{"compound": "orthorhombic ordered Hf1.5Ti0.5N(011)", "space_group": "Amm2, orthorhombic", "system": "Ti-terminated, with N beneath", "method": "DFT-r2SCAN", "work function φ [eV]": 3.20}
{"compound": "hexagonal HfCo3B2(10-11)", "space_group": "P6/mmm, hexagonal", "system": "B-terminated, with HfCo2 beneath", "method": "DFT-r2SCAN", "work function φ [eV]": 4.58}
{"compound": "monoclinic Ca3YTi4O12(001)", "space_group": "Pm, monoclinic", "system": "terminated by 2 O, with Ca, O, 2 Ti and O beneath", "method": "DFT-r2SCAN", "work function φ [eV]": 3.21}
{"compound": "cubic TiCoPtZn(100)", "space_group": "F-43m, cubic", "system": "terminated by a half-occupied layer of CoPt, with TiZn beneath", "method": "DFT-r2SCAN", "work function φ [eV]": 4.28}
{"compound": "Sc4ZrO", "space_group": "C2/c", "system": "(100) surface, ending in half a plane of Sc over Sc and Zr", "method": "DFT-r2SCAN", "work function φ [eV]": 3.23}
{"compound": "Heusler Co2MnGa", "space_group": "Fm-3m", "system": "(111) surface, ending in half a plane of Mn over Co", "method": "DFT-r2SCAN", "work function φ [eV]": 4.07}
{"compound": "tetragonal Ba7SnBi2O2(101)", "space_group": "I4/mmm, tetragonal", "system": "BaO-terminated, with Ba beneath", "method": "r2SCAN+rVV10", "work function φ [eV]": 1.98}
{"compound": "monoclinic Cu2HgSnTeS3(110)", "space_group": "Cm, monoclinic", "system": "Hg-terminated, with Te beneath", "method": "DFT-r2SCAN", "work function φ [eV]": 5.05}
{"compound": "tetragonal Ti2CrRh(001)", "space_group": "P4/mmm, tetragonal", "system": "Ti-terminated, with Cr beneath", "method": "DFT-r2SCAN", "work function φ [eV]": 3.65}
{"compound": "rhombohedral tantalum ditelluride (TaTe2)", "space_group": "R3m, rhombohedral", "system": "(0001) slab, Te-terminated, with Ta beneath", "method": "r2SCAN+rVV10", "work function φ [eV]": 5.12}
{"compound": "hexagonal EuZnGe(0001)", "space_group": "P63/mmc, hexagonal", "system": "Eu-terminated, with ZnGe beneath", "method": "DFT-r2SCAN", "work function φ [eV]": 2.79}
{"compound": "tetragonal PrRh2Ge2(001)", "space_group": "I4/mmm, tetragonal", "system": "Pr-terminated, with Ge beneath", "method": "DFT-r2SCAN", "work function φ [eV]": 2.55}